Simulation summary

compound	space group	case	theory	remark	result
NaErCl<sub>4</sub>	P2/c	-	r2SCAN+rVV10	-	maximum phonon frequency 315 1/cm; frequency of the uppermost LO branch as q → 0 315 1/cm; phonon band center 151 1/cm; Debye temperature from the first moment of the phonon density of states 289 K; largest gap in the phonon spectrum 16 1/cm; ZPE 28.1 meV atom⁻¹
Ba4Ga6O12S	I-43m	-	r2SCAN meta-GGA	-	maximum phonon frequency 832 1/cm; phonon band center 314 1/cm; Debye temperature from the first moment of the phonon density of states 602 K; largest gap in the phonon spectrum 161 1/cm; ZPE 58.3 meV atom⁻¹; specific heat at constant volume at 298 K 0.384 kJ/(kg K)
Ca<sub>2</sub>LaTaO<sub>6</sub>	Pc	-	r2SCAN meta-GGA	signs depend on the cell's orientation	Pockels tensor component r<sub>23</sub> -2.79 pm/V; Pockels tensor component r<sub>42</sub> -2.66 pm/V; Pockels tensor component r<sub>51</sub> 2.64 pm/V; Pockels tensor component r<sub>13</sub> 2.37 pm/V; Pockels tensor component r<sub>11</sub> -1.91 pm/V; Pockels tensor component r<sub>31</sub> 1.81 pm/V
BaCd<sub>2</sub>P<sub>2</sub>	P-3m1	-	r2SCAN+rVV10 and r2SCAN	-	mean longitudinal optical phonon energy 33 meV
rocksalt vanadium nitride	Fm-3m	-	r2SCAN meta-GGA	-	mean onsite force constant of the vanadium atoms 157 N/m; mean onsite force constant of the nitrogen atoms 219 N/m
Y<sub>2</sub>O<sub>2</sub>(O<sub>2</sub>)	C2/m	-	r2SCAN meta-GGA	without LO-TO splitting	maximum zone-center phonon frequency (no LO-TO splitting) 898 1/cm
YCr<sub>2</sub>Si<sub>2</sub>	I4/mmm	-	r2SCAN meta-GGA	-	mean onsite force constant of the yttrium atoms 125 N/m; mean onsite force constant of the chromium atoms 152 N/m; mean onsite force constant of the silicon atoms 170 N/m
Sr<sub>3</sub>Lu<sub>4</sub>O<sub>9</sub>	R3	absolute temperature 300 K	r2SCAN meta-GGA	-	grain-interior phonon thermal conductivity parallel to a at 100 nm grain size 2.6 W/mK; single-grain lattice thermal conductivity κ<sub>l</sub> (b axis, 100 nm grain) 2.6 W/mK; κ<sub>L</sub> along c in a single 100 nm grain 2.4 W/mK
Sr<sub>2</sub>Ga<sub>2</sub>O<sub>5</sub>	Pbca	absolute temperature 600 K	r2SCAN meta-GGA	-	upper cut-off frequency enclosing 50% of the integrated spectral thermal conductivity κ(ω) 41 1/cm; upper cut-off frequency enclosing 90% of the integrated spectral thermal conductivity κ(ω) 139 1/cm
Zr<sub>2</sub>N<sub>2</sub>S	P6<sub>3</sub>/mmc	-	r2SCAN meta-GGA	-	m<sub>h</sub>* (Fröhlich model) 0.50 m_0; Fröhlich effective mass for electrons 0.45 m_0
CsFe<sub>2</sub>Se<sub>3</sub>	Cmcm	-	r2SCAN+rVV10 and HSE06	-	static dielectric constant ε<sub>0</sub> 8
BaGaAlO<sub>4</sub>	C2	hole transport	r2SCAN + spin-orbit coupling	-	maximum S²σ/τ at 300 K 8.7 ×10¹⁰ W/(m K² s); maximum S²σ/τ at 600 K 12 ×10¹⁰ W/(m K² s); maximum S²σ/τ at 900 K 12 ×10¹⁰ W/(m K² s)
Rb<sub>2</sub>LiAlBi<sub>2</sub>	Ibam	-	r2SCAN+rVV10	-	average volume per atom 34 Å^3/atom
Mg4P6N12Se	I-43m	-	r2SCAN meta-GGA	-	specific heat at constant volume at 298 K 0.632 kJ/(kg K)
AgCO2	P21/c	holes	r2SCAN + spin-orbit coupling	-	thermopower S with 1e+18 carriers/cm³ at 600 K 832 μV/K; thermopower S with 1e+19 carriers/cm³ at 600 K 633 μV/K; thermopower S with 1e+20 carriers/cm³ at 600 K 435 μV/K; thermopower S with 1e+21 carriers/cm³ at 600 K 235 μV/K
Nd2SnS5	Pbam	-	r2SCAN meta-GGA	-	one-dimensional rms displacement of Nd atoms at 298 K 0.090 Å; one-dimensional rms displacement of Sn atoms at 298 K 0.087 Å; one-dimensional rms displacement of S atoms at 298 K 0.092 Å